Simulation summary

clean Cu(100), ordered monolayer of the carboxylic acid C12H24O2 (R-COOH → RCOO* + ½ H2, R = undecyl), surface density 3.94 molecules per nm², 1 in each cell by rev-vdW-DF2 (remark: this kind of calculation missed its lab check) -> monolayer height, measured from the uncoated surface's highest atom to the molecules' highest atom with H omitted 11.9 Å